Simulation summary

[DFT (r2SCAN)] BaPt5 [P6/mmm]: formation enthalpy = -0.57 eV/atom
[DFT (r2SCAN)] Sr6P3N [P21/c]: formation enthalpy = -1.11 eV/atom
[DFT (r2SCAN)] boron trisulfide [Cmcm]: formation enthalpy = -0.44 eV/atom [measured: B2S3 (phase not stated): formation enthalpy -60.3 kcal/mol (298 K)]
[DFT (r2SCAN)] Rh2HfAl [Fm-3m]: formation enthalpy = -1.07 eV/atom
[r2SCAN+rVV10] Ag2CdZn [P4/mmm]: formation enthalpy = -0.06 eV/atom
[r2SCAN+U] Y3CoO6 [Cmc2_1]: formation enthalpy = -3.25 eV/atom
[DFT (PBEsol)] Sc3SiN2 [P6_3/mmc]: formation enthalpy = -1.62 eV/atom
[DFT (r2SCAN)] SrS3 [Aea2]: formation enthalpy = -1.20 eV/atom
[r2SCAN+rVV10] AlSiCN [Pmc2_1]: formation enthalpy = -0.88 eV/atom
[r2SCAN+rVV10] La2W2O9 [P-1]: formation enthalpy = -3.08 eV/atom [measured: formation enthalpy -3707 kJ/mol]
[r2SCANh] Rb16Li7CuAl8H48 [C2/m]: formation enthalpy = -0.35 eV/atom
[r2SCAN+rVV10] zinc telluride, spin-restricted: formation enthalpy = -0.53 eV/atom [measured: ZnTe (zincblende (B3), F-43m): formation enthalpy -120 kJ/mol (298 K)]
[DFT (r2SCAN)] TlCu3Te3 [R-3]: formation enthalpy = -0.14 eV/atom
[r2SCANh] Zn8GeSi7Sb4As12 [P1]: formation enthalpy = -0.21 eV/atom
[DFT (r2SCAN)] Ta11IrSi24 [C2]: formation enthalpy = -0.42 eV/atom
[r2SCANh] BaMg17Zn18Se18S18 [P3m1]: formation enthalpy = -1.28 eV/atom
[DFT (r2SCAN)] FeGa2Se4 [I-4]: formation enthalpy = -0.61 eV/atom
[r2SCAN+rVV10] TiTa2Se4 [C2/m]: formation enthalpy = -1.04 eV/atom
[r2SCAN+rVV10] Sn2SiSe6 [Ibam]: formation enthalpy = -0.38 eV/atom
[DFT (r2SCAN)] LaCu2Ge2 [I4/mmm]: formation enthalpy = -0.60 eV/atom
[DFT (PBEsol)] Th2ZnGa3 [Fmmm]: formation enthalpy = -0.58 eV/atom
[DFT (r2SCAN)] LaNi2GeSb [P4/nmm]: formation enthalpy = -0.76 eV/atom
[DFT (r2SCAN)] Nb4VZnSb2 [I4/mcm]: formation enthalpy = -0.29 eV/atom
[r2SCAN+rVV10] GdIrIn [P-62m]: formation enthalpy = -0.76 eV/atom
[DFT (r2SCAN)] Y6RhBi2 [P-62m], no spin: formation enthalpy = -0.72 eV/atom
[hybrid DFT (HSE06)] Ba3Si4P6 [P2_1/m]: formation enthalpy = -0.77 eV/atom
[DFT (r2SCAN)] Ba3CoN3 [P6_3/m], spin-restricted: formation enthalpy = -0.55 eV/atom
[HSEsol] K8Ag8Bi7AlCl40 [P-1]: formation enthalpy = -1.25 eV/atom
[DFT (r2SCAN)] Ba5BiIr4O18 [P1]: formation enthalpy = -1.75 eV/atom
[DFT (r2SCAN)] Ta2NbCo9 [R-3m]: formation enthalpy = -0.06 eV/atom
[DFT (r2SCAN)] Ti4NbC4 [I4/m]: formation enthalpy = -0.88 eV/atom
[DFT (r2SCAN)] CeMgRu [C2/m]: formation enthalpy = -0.34 eV/atom